First-principles data

GGA-PBE gives LaO<sub>3</sub>Sc (P3m1) an electron effective mass m* of 1.04 mₑ.
GGA-PBE predicts that Hf<sub>3</sub>O<sub>8</sub>Zr (P1) ((001)-plane biaxial strain: +1.5%, cell clamped out of plane) has an electron effective mass m* of 2.17 mₑ.
GGA-PBEsol predicts that AlInO<sub>6</sub>Zn<sub>3</sub> (R3m) has an electron effective mass m* of 0.23 mₑ.
GGA-PBE predicts that SnGe3O8 (Pmmm) (-1.5% biaxial strain in the (001) plane) has an electron effective mass m* of 0.21 mₑ.
LAK gives Al<sub>2</sub>InN<sub>5</sub>Sc<sub>2</sub> (R-3m) an electron effective mass m* of 0.59 mₑ.
BLYP gives cubic perovskite PbSnO3 (Pm-3m) (at 6 GPa) an electron effective mass m* of 0.23 mₑ.
GGA-PBE predicts that AgTeTl (Pnma) (biaxially strained by +0.8% in the (001) plane) (remark: doubtful) has an electron effective mass m* of 0.18 mₑ.
r²SCAN predicts that 2H-AgInO<sub>2</sub> (P6<sub>3</sub>/mmc) (biaxially strained by -2% in the (0001) plane) (remark: doubtful: the differences between the cells may be largely numerical noise or rounding) has an electron effective mass m* of 0.30 mₑ.
SCAN predicts that a nanosheet of GeSe<sub>4</sub>Sn (remark: doubtful) has an electron effective mass m* of 0.37 mₑ.
GGA-PBEsol gives a nanosheet of Br<sub>2</sub>NbS<sub>2</sub> an electron effective mass m* of 0.89 mₑ.
GGA-PBE gives Mg5ZnTe6 (P31m) (on the lattice of ZnCd5Te6) an electron effective mass m* of 0.16 mₑ.
r²SCAN predicts that AlInN<sub>6</sub>Sc<sub>2</sub>Y<sub>2</sub> (P2/m) (biaxially strained by -3% in the (001) plane) (remark: doubtful) has an electron effective mass m* of 0.40 mₑ.